First-principles data

According to r2SCAN+D3(BJ), VWS4 in Cm, No. 8 has an electronic DOS in a window of about ±0.2 eV centered on the Fermi energy of 0.432 states/eV per atom.
According to rMS-RPBEl, hexagonal GaHf$_4$C$_2$Te in P$\bar{6}$m2 has a formation energy per atom of -0.83 eV/atom.
At the r2SCAN-L level, rhombohedral B$_5$PAs$_4$ in R3m shows an electron effective mass m* of 0.32 m_0.
At the GAM level, monoclinic PdLa$_4$PS$_2$ in P2/m (remark: doubtful: it includes the strain energy of another functional's geometry) shows a formation energy per atom of -1.21 eV/atom.
According to rVV10, rhombohedral SnSi$_8$C in R3m (remark: doubtful: it includes the strain energy of another functional's geometry) has a formation energy per atom of 0.29 eV/atom.
At the PBEsol level, hexagonal NiCo$_3$ in P$\bar{6}$m2 shows a mean atomic volume of 10.4 Å³ per atom.
At the r2SCAN+D3(BJ) level, Cu2TeI6 in R-3 shows a single-crystal elastic constant C13 of 8.25 GPa, a single-crystal elastic constant C33 of 20.98 GPa, a single-crystal elastic constant C44 of 5.44 GPa and an isotropic Poisson ratio (VRH) of 0.284.
According to optB88-vdW, YSc4InN6 in P3m1 has a directionally averaged hole effective mass (harmonic mean) of 0.405 m_0.